Relaxed structures from a DFT study of dicobalt hexacarbonyl tert-butylacetylene adsorbed on Si(100)-(2×1), with one NH2 and one H on each dimer, and every NH2 on the same side of the row

They can include metastable forms and reference structures, such as a clean host or a free molecule. Learned potentials proposed many of the starting structures, and made any amorphous part.

A slab (C12Co2H66N8O6Si112), relaxed in r2SCAN+rVV10 with the first 64 atoms held:
206
Lattice="15.3747 0 0 0 15.3747 0 0 0 35" pbc="T T F"
H 1.139 0 5.006
H 2.704 0 5.006
H 4.983 0 5.006
H 6.548 0 5.006
H 8.827 0 5.006
H 10.392 0 5.006
H 12.671 0 5.006
H 14.235 0 5.006
H 1.137 3.844 5
H 2.707 3.844 5
H 4.98 3.844 5
H 6.551 3.844 5
H 8.824 3.844 5
H 10.395 3.844 5
H 12.668 3.844 5
H 14.238 3.844 5
H 1.139 7.687 5.006
H 2.704 7.687 5.006
H 4.983 7.687 5.006
H 6.548 7.687 5.006
H 8.827 7.687 5.006
H 10.392 7.687 5.006
H 12.671 7.687 5.006
H 14.235 7.687 5.006
H 1.137 11.531 5
H 2.707 11.531 5
H 4.98 11.531 5
H 6.551 11.531 5
H 8.824 11.531 5
H 10.395 11.531 5
H 12.668 11.531 5
H 14.238 11.531 5
Si 0 0 5.928
Si 3.844 0 5.928
Si 7.687 0 5.928
Si 11.531 0 5.928
Si 0 3.844 5.928
Si 3.844 3.844 5.928
Si 7.687 3.844 5.928
Si 11.531 3.844 5.928
Si 0 7.687 5.928
Si 3.844 7.687 5.928
Si 7.687 7.687 5.928
Si 11.531 7.687 5.928
Si 0 11.531 5.928
Si 3.844 11.531 5.928
Si 7.687 11.531 5.928
Si 11.531 11.531 5.928
Si 0 1.922 7.287
Si 3.844 1.922 7.287
Si 7.687 1.922 7.287
Si 11.531 1.922 7.287
Si 0 5.766 7.287
Si 3.844 5.766 7.287
Si 7.687 5.766 7.287
Si 11.531 5.766 7.287
Si 0 9.609 7.287
Si 3.844 9.609 7.287
Si 7.687 9.609 7.287
Si 11.531 9.609 7.287
Si 0 13.453 7.287
Si 3.844 13.453 7.287
Si 7.687 13.453 7.287
Si 11.531 13.453 7.287
Si 1.922 1.956 8.645
Si 5.765 1.956 8.644
Si 9.61 1.955 8.645
Si 13.453 1.955 8.646
Si 1.921 5.737 8.644
Si 5.765 5.738 8.643
Si 9.61 5.735 8.644
Si 13.454 5.733 8.644
Si 1.923 9.643 8.645
Si 5.766 9.642 8.646
Si 9.609 9.641 8.645
Si 13.454 9.642 8.645
Si 1.921 13.421 8.644
Si 5.765 13.418 8.643
Si 9.61 13.42 8.644
Si 13.453 13.423 8.645
Si 1.916 0 9.919
Si 9.614 0 9.92
Si 13.453 0.002 9.925
Si 1.924 7.689 9.923
Si 5.768 7.689 9.924
Si 9.61 7.687 9.922
Si 13.455 7.686 9.92
Si 5.764 15.373 9.914
Si 1.916 3.847 10.082
Si 5.765 3.848 10.079
Si 9.615 3.846 10.083
Si 13.454 3.845 10.085
Si 1.924 11.533 10.085
Si 5.766 11.531 10.085
Si 9.606 11.532 10.084
Si 13.453 11.533 10.083
Si -0.001 0.001 11.246
Si 0.002 7.684 11.241
Si 3.847 7.685 11.242
Si 7.69 7.684 11.245
Si 11.534 7.678 11.236
Si 3.841 15.366 11.23
Si 7.686 15.36 11.228
Si 11.534 15.372 11.246
Si 3.84 3.846 11.474
Si 7.688 3.848 11.473
Si 11.535 3.835 11.488
Si 15.372 3.836 11.489
Si 0.001 11.522 11.482
Si 3.846 11.524 11.487
Si 7.685 11.52 11.489
Si 11.53 11.52 11.479
Si 0.009 1.814 12.746
Si 3.847 1.815 12.704
Si 7.693 1.814 12.695
Si 11.55 1.813 12.741
Si -0.001 5.866 12.73
Si 3.845 5.866 12.73
Si 7.689 5.865 12.733
Si 11.532 5.862 12.73
Si 0.022 9.499 12.733
Si 3.87 9.5 12.736
Si 7.714 9.498 12.74
Si 11.554 9.495 12.722
Si 0.003 13.549 12.727
Si 11.525 13.545 12.725
Si 3.845 13.555 12.73
Si 7.689 13.552 12.729
Si 5.778 1.246 13.939
Si 1.921 6.485 13.944
Si 5.765 6.485 13.945
Si 9.611 6.474 13.948
Si 13.451 6.487 13.944
Si 13.45 14.15 13.938
Si 1.922 14.175 13.944
Si 5.767 14.194 13.937
Si 9.609 14.194 13.931
Si 1.952 1.217 13.973
Si 13.474 1.186 13.994
Si 9.606 1.259 13.95
Si 1.955 8.902 13.975
Si 5.8 8.905 13.983
Si 9.651 8.886 13.971
Si 13.481 8.904 13.972
H 1.923 5.948 15.343
H 5.764 5.942 15.342
H 9.612 5.947 15.347
H 13.455 5.951 15.343
H 1.927 13.639 15.345
H 9.609 13.643 15.323
H 13.454 13.614 15.339
H 5.77 13.661 15.339
N 9.577 2.062 15.481
N 2.121 1.79 15.615
N 5.904 1.904 15.555
H 6.199 2.873 15.604
N 9.813 9.444 15.615
N 2.089 9.476 15.617
N 5.929 9.482 15.617
N 13.597 9.482 15.612
N 13.607 1.676 15.66
H 2.363 2.768 15.712
H 10.003 10.432 15.723
H 2.326 10.454 15.726
H 13.865 10.451 15.723
H 6.353 10.387 15.768
H 13.638 2.663 15.875
H 10.423 2.127 16.027
H 5.085 1.79 16.142
H 8.768 1.97 16.081
H 1.337 1.591 16.226
H 9.054 9.2 16.24
H 1.31 9.258 16.227
H 12.791 9.296 16.199
H 5.123 9.369 16.218
H 13.052 1.185 16.348
H 7.423 0.145 16.525
O 8.246 11.687 17.164
H 4.537 15.132 17.257
H 5.527 12.81 17.486
O 11.317 14.877 17.507
C 7.544 15.295 17.573
C 8.432 12.655 17.748
C 10.309 14.574 17.955
C 4.444 15.205 18.342
O 6.132 3.223 18.54
H 4.531 0.879 18.634
O 10.472 2.431 18.588
C 5.355 12.89 18.562
Co 8.705 14.146 18.611
H 3.446 14.86 18.622
C 6.86 14.855 18.64
C 9.481 1.89 18.775
C 6.842 2.356 18.77
H 4.34 12.546 18.771
C 5.506 14.342 19.041
Co 7.951 1.046 19.114
H 6.053 12.231 19.081
C 8.919 13.553 20.279
C 5.309 14.394 20.555
H 4.35 13.946 20.821
H 5.313 0.05 20.914
C 7.902 0.971 20.898
H 6.097 13.845 21.073
O 9.036 13.177 21.351
O 7.883 0.927 22.038

A slab (C12Co2H66N8O6Si112), relaxed in r2SCAN+rVV10 with the first 64 atoms held:
206
Lattice="15.3747 0 0 0 15.3747 0 0 0 35" pbc="T T F"
H 1.139 0 5.006
H 2.704 0 5.006
H 4.983 0 5.006
H 6.548 0 5.006
H 8.827 0 5.006
H 10.392 0 5.006
H 12.671 0 5.006
H 14.235 0 5.006
H 1.137 3.844 5
H 2.707 3.844 5
H 4.98 3.844 5
H 6.551 3.844 5
H 8.824 3.844 5
H 10.395 3.844 5
H 12.668 3.844 5
H 14.238 3.844 5
H 1.139 7.687 5.006
H 2.704 7.687 5.006
H 4.983 7.687 5.006
H 6.548 7.687 5.006
H 8.827 7.687 5.006
H 10.392 7.687 5.006
H 12.671 7.687 5.006
H 14.235 7.687 5.006
H 1.137 11.531 5
H 2.707 11.531 5
H 4.98 11.531 5
H 6.551 11.531 5
H 8.824 11.531 5
H 10.395 11.531 5
H 12.668 11.531 5
H 14.238 11.531 5
Si 0 0 5.928
Si 3.844 0 5.928
Si 7.687 0 5.928
Si 11.531 0 5.928
Si 0 3.844 5.928
Si 3.844 3.844 5.928
Si 7.687 3.844 5.928
Si 11.531 3.844 5.928
Si 0 7.687 5.928
Si 3.844 7.687 5.928
Si 7.687 7.687 5.928
Si 11.531 7.687 5.928
Si 0 11.531 5.928
Si 3.844 11.531 5.928
Si 7.687 11.531 5.928
Si 11.531 11.531 5.928
Si 0 1.922 7.287
Si 3.844 1.922 7.287
Si 7.687 1.922 7.287
Si 11.531 1.922 7.287
Si 0 5.766 7.287
Si 3.844 5.766 7.287
Si 7.687 5.766 7.287
Si 11.531 5.766 7.287
Si 0 9.609 7.287
Si 3.844 9.609 7.287
Si 7.687 9.609 7.287
Si 11.531 9.609 7.287
Si 0 13.453 7.287
Si 3.844 13.453 7.287
Si 7.687 13.453 7.287
Si 11.531 13.453 7.287
Si 1.923 1.955 8.647
Si 5.765 1.957 8.647
Si 9.61 1.955 8.645
Si 13.452 1.955 8.644
Si 1.925 5.734 8.646
Si 5.763 5.734 8.647
Si 9.61 5.733 8.643
Si 13.451 5.733 8.641
Si 1.923 9.64 8.646
Si 5.766 9.641 8.644
Si 9.61 9.643 8.644
Si 13.452 9.64 8.643
Si 1.925 13.422 8.645
Si 5.763 13.425 8.646
Si 9.611 13.422 8.643
Si 13.45 13.42 8.64
Si 1.932 0.001 9.924
Si 5.76 0.004 9.926
Si 9.613 0 9.921
Si 1.927 7.687 9.925
Si 5.762 7.689 9.923
Si 9.61 7.687 9.917
Si 13.45 7.685 9.917
Si 13.447 15.372 9.915
Si 1.931 3.845 10.088
Si 5.761 3.846 10.089
Si 9.609 3.845 10.084
Si 13.451 3.845 10.082
Si 1.924 11.531 10.083
Si 5.765 11.531 10.08
Si 9.612 11.534 10.081
Si 13.448 11.532 10.078
Si 11.532 0.001 11.245
Si 7.689 7.678 11.232
Si 11.53 7.686 11.237
Si 15.372 7.673 11.231
Si 7.689 15.367 11.232
Si 15.372 15.353 11.221
Si 3.846 0.009 11.262
Si 3.846 7.689 11.253
Si 0.002 3.843 11.474
Si 3.846 3.834 11.504
Si 7.685 3.838 11.481
Si 11.53 3.836 11.485
Si 3.847 11.518 11.483
Si 7.689 11.523 11.475
Si 11.532 11.528 11.485
Si 15.368 11.521 11.471
Si 0.003 1.804 12.688
Si 7.703 1.809 12.717
Si 11.546 1.816 12.743
Si 0.002 5.862 12.732
Si 3.846 5.87 12.74
Si 7.686 5.865 12.728
Si 11.527 5.867 12.723
Si 0.014 9.495 12.707
Si 7.711 9.496 12.713
Si 11.551 9.502 12.731
Si -0.001 13.542 12.72
Si 3.845 13.543 12.723
Si 7.694 13.548 12.722
Si 11.531 13.556 12.733
Si 3.859 1.818 12.78
Si 3.865 9.504 12.752
Si 1.897 1.214 13.95
Si 1.92 6.502 13.94
Si 9.607 6.488 13.941
Si 13.448 6.488 13.934
Si 1.922 14.165 13.922
Si 5.769 14.155 13.936
Si 9.606 14.177 13.944
Si 13.458 14.174 13.943
Si 5.814 1.192 13.989
Si 9.625 1.222 13.976
Si 13.491 1.216 13.968
Si 5.771 6.489 13.953
Si 1.93 8.924 13.971
Si 5.812 8.911 13.98
Si 9.635 8.905 13.968
Si 13.486 8.902 13.965
H 5.787 5.933 15.345
H 1.918 5.962 15.335
H 9.61 5.952 15.34
H 13.432 5.958 15.335
H 1.915 13.641 15.327
H 5.773 13.621 15.337
H 9.604 13.636 15.341
H 13.463 13.641 15.344
N 1.732 1.914 15.536
N 6.038 1.692 15.636
N 9.726 1.804 15.613
N 13.697 1.804 15.603
N 1.97 9.541 15.596
N 6.014 9.518 15.6
N 9.755 9.483 15.609
N 13.634 9.471 15.611
H 10.057 2.753 15.734
H 13.791 2.808 15.7
H 2.37 10.459 15.733
H 6.272 10.493 15.68
H 10.028 10.451 15.719
H 13.857 10.453 15.714
H 6.18 2.67 15.845
H 0.806 1.804 15.94
H 1.115 9.456 16.132
H 2.432 1.679 16.228
H 8.898 1.668 16.18
H 8.948 9.302 16.195
H 12.851 9.253 16.217
H 13.027 1.475 16.288
H 5.286 9.302 16.268
H 5.52 1.248 16.38
H 2.483 4.004 16.544
H 15.069 4.915 16.927
H 1.086 7.066 17.16
O 4.123 7.61 17.22
C 2.503 4.261 17.593
C 3.958 6.656 17.828
C 14.803 5.005 17.982
O 6.291 3.926 18.072
H 13.892 5.604 18.055
C 0.772 7.1 18.204
H 15.209 7.658 18.261
H 14.587 4.011 18.378
C 5.305 4.427 18.365
O 4.508 1.16 18.517
C 1.813 4.888 18.554
O 0.157 1.477 18.733
C 3.724 1.943 18.81
Co 3.747 5.193 18.759
C 0.56 5.686 18.767
H 1.529 7.639 18.777
C 1.062 2.153 18.915
Co 2.475 3.144 19.195
C 0.193 5.774 20.247
C 3.855 5.858 20.41
H 14.681 6.398 20.375
H 15.352 4.787 20.658
H 1.006 6.217 20.827
C 2.401 3.302 20.969
O 3.914 6.301 21.461
O 2.357 3.405 22.106

A slab (C12Co2H66N8O6Si112), relaxed in r2SCAN+rVV10 with the first 64 atoms held:
206
Lattice="15.3747 0 0 0 15.3747 0 0 0 35" pbc="T T F"
H 1.139 0 5.006
H 2.704 0 5.006
H 4.983 0 5.006
H 6.548 0 5.006
H 8.827 0 5.006
H 10.392 0 5.006
H 12.671 0 5.006
H 14.235 0 5.006
H 1.137 3.844 5
H 2.707 3.844 5
H 4.98 3.844 5
H 6.551 3.844 5
H 8.824 3.844 5
H 10.395 3.844 5
H 12.668 3.844 5
H 14.238 3.844 5
H 1.139 7.687 5.006
H 2.704 7.687 5.006
H 4.983 7.687 5.006
H 6.548 7.687 5.006
H 8.827 7.687 5.006
H 10.392 7.687 5.006
H 12.671 7.687 5.006
H 14.235 7.687 5.006
H 1.137 11.531 5
H 2.707 11.531 5
H 4.98 11.531 5
H 6.551 11.531 5
H 8.824 11.531 5
H 10.395 11.531 5
H 12.668 11.531 5
H 14.238 11.531 5
Si 0 0 5.928
Si 3.844 0 5.928
Si 7.687 0 5.928
Si 11.531 0 5.928
Si 0 3.844 5.928
Si 3.844 3.844 5.928
Si 7.687 3.844 5.928
Si 11.531 3.844 5.928
Si 0 7.687 5.928
Si 3.844 7.687 5.928
Si 7.687 7.687 5.928
Si 11.531 7.687 5.928
Si 0 11.531 5.928
Si 3.844 11.531 5.928
Si 7.687 11.531 5.928
Si 11.531 11.531 5.928
Si 0 1.922 7.287
Si 3.844 1.922 7.287
Si 7.687 1.922 7.287
Si 11.531 1.922 7.287
Si 0 5.766 7.287
Si 3.844 5.766 7.287
Si 7.687 5.766 7.287
Si 11.531 5.766 7.287
Si 0 9.609 7.287
Si 3.844 9.609 7.287
Si 7.687 9.609 7.287
Si 11.531 9.609 7.287
Si 0 13.453 7.287
Si 3.844 13.453 7.287
Si 7.687 13.453 7.287
Si 11.531 13.453 7.287
Si 1.922 1.955 8.643
Si 5.766 1.955 8.645
Si 9.61 1.954 8.645
Si 13.452 1.955 8.644
Si 1.923 5.737 8.643
Si 5.766 5.736 8.644
Si 9.61 5.733 8.644
Si 13.452 5.737 8.644
Si 1.922 9.642 8.645
Si 5.765 9.642 8.646
Si 9.61 9.642 8.645
Si 13.453 9.643 8.646
Si 1.923 13.419 8.643
Si 5.765 13.421 8.645
Si 9.61 13.422 8.645
Si 13.451 13.42 8.643
Si 1.923 -0.001 9.916
Si 5.768 0.001 9.92
Si 9.612 0.001 9.923
Si 13.447 -0.001 9.918
Si 1.925 7.689 9.924
Si 5.765 7.688 9.922
Si 9.612 7.687 9.919
Si 13.455 7.689 9.923
Si 1.921 3.847 10.079
Si 5.768 3.846 10.082
Si 9.61 3.844 10.084
Si 13.447 3.847 10.081
Si 1.923 11.531 10.086
Si 5.763 11.532 10.085
Si 9.61 11.532 10.084
Si 13.454 11.532 10.086
Si 11.531 -0.001 11.247
Si 0.003 7.685 11.242
Si 3.846 7.686 11.245
Si 7.691 7.68 11.235
Si 11.533 7.684 11.241
Si 3.845 15.37 11.236
Si 7.69 15.37 11.24
Si 15.371 15.364 11.227
Si 3.844 3.841 11.476
Si 7.689 3.834 11.483
Si 11.529 3.836 11.488
Si 15.371 3.845 11.472
Si 0.002 11.523 11.486
Si 3.842 11.521 11.489
Si 7.686 11.521 11.48
Si 11.532 11.523 11.485
Si 0.005 1.814 12.699
Si 3.864 1.817 12.718
Si 7.71 1.81 12.733
Si 11.545 1.814 12.745
Si 0.001 5.864 12.729
Si 3.841 5.863 12.728
Si 7.69 5.861 12.725
Si 11.53 5.866 12.73
Si 0.026 9.499 12.736
Si 3.868 9.498 12.744
Si 7.711 9.495 12.723
Si 11.553 9.499 12.734
Si 7.687 13.549 12.724
Si 0 13.554 12.728
Si 3.841 13.554 12.727
Si 11.531 13.55 12.731
Si 1.932 1.248 13.939
Si 1.92 6.483 13.944
Si 5.766 6.474 13.938
Si 9.607 6.486 13.943
Si 13.452 6.485 13.943
Si 1.92 14.196 13.934
Si 5.764 14.176 13.933
Si 9.605 14.161 13.945
Si 13.454 14.174 13.944
Si 5.791 1.221 13.968
Si 9.634 1.2 13.99
Si 13.488 1.215 13.972
Si 1.954 8.904 13.986
Si 5.808 8.886 13.973
Si 9.638 8.902 13.973
Si 13.486 8.901 13.975
H 1.921 5.939 15.34
H 5.769 5.939 15.338
H 9.607 5.947 15.341
H 13.453 5.947 15.341
H 5.769 13.635 15.328
H 9.606 13.619 15.341
H 13.463 13.64 15.346
H 1.926 13.66 15.334
N 9.765 1.732 15.643
N 5.927 1.8 15.599
N 13.661 1.784 15.614
N 2.021 1.898 15.557
H 2.377 2.843 15.636
N 5.975 9.434 15.62
N 2.077 9.472 15.622
N 9.756 9.476 15.615
N 13.622 9.473 15.617
H 6.306 2.726 15.742
H 13.874 2.768 15.718
H 6.171 10.42 15.732
H 10.025 10.445 15.73
H 13.866 10.449 15.728
H 9.947 2.715 15.796
H 2.514 10.368 15.789
H 1.177 1.818 16.114
H 5.154 1.644 16.234
H 12.899 1.551 16.241
H 5.215 9.191 16.244
H 8.956 9.285 16.206
H 12.844 9.258 16.229
H 1.271 9.355 16.222
H 9.036 1.425 16.276
H 3.519 0.117 16.51
O 4.292 11.678 17.071
H 0.648 15.106 17.142
H 1.594 12.78 17.433
C 3.642 15.26 17.558
C 4.48 12.621 17.696
O 7.461 14.706 17.692
C 6.408 14.46 18.059
C 0.522 15.196 18.222
H 0.613 0.873 18.499
O 2.262 3.198 18.529
C 1.397 12.874 18.502
H 14.886 14.869 18.476
Co 4.75 14.076 18.613
C 2.924 14.822 18.605
O 6.587 2.36 18.723
H 0.374 12.543 18.692
C 5.589 1.816 18.848
C 2.954 2.317 18.764
H 2.077 12.215 19.045
C 1.551 14.331 18.966
Co 4.033 0.987 19.12
C 4.88 13.437 20.272
C 1.305 14.407 20.472
H 0.331 13.976 20.713
H 1.311 0.067 20.818
C 3.94 0.891 20.9
H 2.067 13.854 21.025
O 4.936 13.026 21.337
O 3.891 0.832 22.039

A slab (C12Co2H66N8O6Si112), relaxed in r2SCAN+rVV10 with the first 64 atoms held:
206
Lattice="15.3747 0 0 0 15.3747 0 0 0 35" pbc="T T F"
H 1.139 0 5.006
H 2.704 0 5.006
H 4.983 0 5.006
H 6.548 0 5.006
H 8.827 0 5.006
H 10.392 0 5.006
H 12.671 0 5.006
H 14.235 0 5.006
H 1.137 3.844 5
H 2.707 3.844 5
H 4.98 3.844 5
H 6.551 3.844 5
H 8.824 3.844 5
H 10.395 3.844 5
H 12.668 3.844 5
H 14.238 3.844 5
H 1.139 7.687 5.006
H 2.704 7.687 5.006
H 4.983 7.687 5.006
H 6.548 7.687 5.006
H 8.827 7.687 5.006
H 10.392 7.687 5.006
H 12.671 7.687 5.006
H 14.235 7.687 5.006
H 1.137 11.531 5
H 2.707 11.531 5
H 4.98 11.531 5
H 6.551 11.531 5
H 8.824 11.531 5
H 10.395 11.531 5
H 12.668 11.531 5
H 14.238 11.531 5
Si 0 0 5.928
Si 3.844 0 5.928
Si 7.687 0 5.928
Si 11.531 0 5.928
Si 0 3.844 5.928
Si 3.844 3.844 5.928
Si 7.687 3.844 5.928
Si 11.531 3.844 5.928
Si 0 7.687 5.928
Si 3.844 7.687 5.928
Si 7.687 7.687 5.928
Si 11.531 7.687 5.928
Si 0 11.531 5.928
Si 3.844 11.531 5.928
Si 7.687 11.531 5.928
Si 11.531 11.531 5.928
Si 0 1.922 7.287
Si 3.844 1.922 7.287
Si 7.687 1.922 7.287
Si 11.531 1.922 7.287
Si 0 5.766 7.287
Si 3.844 5.766 7.287
Si 7.687 5.766 7.287
Si 11.531 5.766 7.287
Si 0 9.609 7.287
Si 3.844 9.609 7.287
Si 7.687 9.609 7.287
Si 11.531 9.609 7.287
Si 0 13.453 7.287
Si 3.844 13.453 7.287
Si 7.687 13.453 7.287
Si 11.531 13.453 7.287
Si 1.922 1.954 8.644
Si 5.766 1.954 8.645
Si 9.609 1.956 8.645
Si 13.453 1.954 8.645
Si 1.921 5.736 8.642
Si 5.766 5.735 8.644
Si 9.609 5.735 8.644
Si 13.452 5.734 8.643
Si 1.922 9.642 8.645
Si 5.766 9.642 8.646
Si 9.609 9.643 8.646
Si 13.453 9.642 8.645
Si 1.921 13.418 8.642
Si 5.767 13.421 8.645
Si 9.609 13.423 8.645
Si 13.453 13.421 8.644
Si 5.771 -0.001 9.921
Si 9.611 0.002 9.923
Si 13.453 0 9.921
Si 1.922 7.687 9.921
Si 5.765 7.688 9.922
Si 9.609 7.689 9.922
Si 13.451 7.687 9.919
Si 1.92 15.371 9.916
Si 1.919 3.846 10.078
Si 5.769 3.845 10.082
Si 9.61 3.846 10.084
Si 13.45 3.844 10.082
Si 1.923 11.532 10.085
Si 5.765 11.532 10.085
Si 9.608 11.534 10.085
Si 13.452 11.532 10.083
Si 7.691 0.001 11.245
Si 3.843 7.683 11.241
Si 7.687 7.685 11.24
Si 11.531 7.684 11.241
Si 15.373 7.68 11.235
Si 0.001 15.369 11.238
Si 3.843 15.361 11.229
Si 11.534 15.372 11.242
Si 3.842 3.842 11.472
Si 7.69 3.837 11.485
Si 11.53 3.836 11.485
Si 15.372 3.836 11.479
Si 0 11.522 11.482
Si 3.844 11.522 11.488
Si 7.685 11.525 11.486
Si 11.531 11.523 11.484
Si 0.018 1.812 12.726
Si 3.859 1.811 12.7
Si 7.716 1.816 12.741
Si 11.553 1.812 12.735
Si 3.843 5.862 12.727
Si 7.687 5.865 12.728
Si 11.529 5.864 12.729
Si 15.371 5.861 12.724
Si 0.017 9.495 12.725
Si 3.861 9.497 12.737
Si 7.707 9.5 12.732
Si 11.551 9.5 12.734
Si 15.372 13.55 12.727
Si 3.847 13.552 12.732
Si 7.688 13.555 12.731
Si 11.533 13.551 12.728
Si 1.918 6.475 13.937
Si 5.763 6.481 13.943
Si 9.607 6.486 13.943
Si 13.451 6.483 13.942
Si 1.92 14.175 13.937
Si 5.767 14.196 13.939
Si 9.611 14.164 13.946
Si 13.452 14.171 13.945
Si 1.956 1.217 13.955
Si 5.78 1.249 13.957
Si 9.649 1.203 13.987
Si 13.486 1.212 13.977
Si 1.943 8.889 13.969
Si 5.795 8.897 13.973
Si 9.637 8.903 13.976
Si 13.484 8.899 13.975
H 1.917 5.941 15.337
H 5.764 5.945 15.342
H 9.607 5.948 15.342
H 13.454 5.946 15.34
H 1.918 13.65 15.342
H 9.614 13.621 15.342
H 13.456 13.633 15.343
H 5.768 13.655 15.336
N 9.812 1.739 15.634
N 2.109 1.783 15.6
N 13.633 1.775 15.619
N 5.833 1.898 15.572
N 2.051 9.443 15.618
N 5.924 9.463 15.619
N 9.766 9.472 15.618
N 13.626 9.465 15.617
H 13.905 2.742 15.741
H 2.339 2.763 15.718
H 6.258 2.809 15.682
H 2.277 10.421 15.743
H 6.16 10.441 15.734
H 10.035 10.44 15.738
H 13.89 10.434 15.738
H 9.977 2.725 15.786
H 4.965 1.869 16.093
H 1.325 1.568 16.206
H 12.85 1.574 16.23
H 1.262 9.212 16.211
H 5.132 9.25 16.214
H 8.978 9.27 16.223
H 12.85 9.254 16.232
H 9.128 1.4 16.298
H 3.88 12.049 16.541
H 3.895 15.108 16.542
H 6.265 12.547 17.256
O 7.75 15.176 17.474
H 3.771 10.651 17.634
C 3.634 11.733 17.559
C 4.041 14.899 17.591
H 2.58 11.949 17.743
C 6.77 15.315 18.047
H 6.167 11.071 18.236
C 6.002 12.152 18.239
O 0.508 13.74 18.212
C 4.283 13.92 18.475
C 4.533 12.444 18.58
C 1.45 14.28 18.574
O 5.146 3.081 18.696
C 5.199 1.945 18.812
O 1.893 2.49 18.762
Co 5.282 0.171 18.939
C 2.283 1.427 18.913
H 6.67 12.596 18.979
Co 2.874 15.132 19.125
C 4.23 11.924 19.985
H 4.477 10.862 20.051
H 3.173 12.045 20.226
C 5.815 15.153 20.595
H 4.816 12.456 20.736
C 2.818 14.797 20.875
O 6.165 14.88 21.648
O 2.795 14.585 21.998
